DFT results

Compound & Space group & Case & measured & Method & Remark & Result \\
\hline
Cs2SnPCl & P-6m2 & - & - & r2SCAN & - & formation enthalpy -0.86 eV per atom \\
LiAg2Cd & Fm-3m & - & - & PET-OMAD-S (machine-learned potential) & without LO-TO splitting & top zone-centre optical mode 312 cm-1 \\
In$_{3}$PAs$_{2}$ & No. 5 & C2 atomic arrangement with 50% mixed pairs & - & r2SCAN & - & a-axis lattice constant 13.50 Å; b-axis lattice constant 6.035 Å; cell parameter along the c axis 8.549 Å; crystal density 5.278 g cm⁻³; average nearest-neighbour interatomic distance 2.595 Å; lattice angle β of the conventional cell 108.4 ° \\
hafnium zirconium nitride HfZrN$_{2}$ & No. 12 & C2/m atomic arrangement with 58% mixed pairs & - & PBE & - & electronic density of states near the Fermi level (within about 0.4 eV) 0.320 states/eV per atom; configurational energy relative to the ordered C2/m structure containing 50% unlike pairs -0.488 meV atom⁻¹ \\
ZrW5N6 & C2/m & - & - & MACE-MPA-0 (machine-learned potential) & - & bulk modulus B$_{0}$ 338 GPa \\
lithium lanthanum lead phosphide LiLaPbP$_{2}$ & No. 47 & -0.75% axial strain in the [100] direction & - & PET-MAD-S 1.6 (machine-learned potential) & - & average volume per atom 22.0 Å3/atom \\
Mn3SnN & R-3m & +1.5% biaxial strain in the (0001) plane, other dimensions held & unstrained Mn3SnN (T1 tetragonal (c/a > 1)): ordered moment = 3.5 μB (for Mn, Mn(III) site, approximate, preliminary data, neutron diffraction) & PBE & - & electronic density of states near the Fermi level (within about 0.4 eV) 0.647 states/eV per atom; largest local spin magnetic moment μ$_{spin}$ 2.773 μB; energy relative to the unstrained structure 4.540 meV atom⁻¹; half-trace of the in-plane stress tensor (compression negative) 4.001 GPa \\
Sc2Ge2Te5 & P-3m1 & -3.6% uniaxial strain along [0001] & - & HSE06 & - & calculated band-gap energy 0.86 eV \\